DFT results

crystal & symmetry & system & theory & surface energy γ [J m-2] \\
\hline
Pd3 Te2 & #63 & (130) face & r²SCAN & 0.53 \\
Cu1 Na1 Se1 & #129 & (001) face & GGA-PBE & 0.19 \\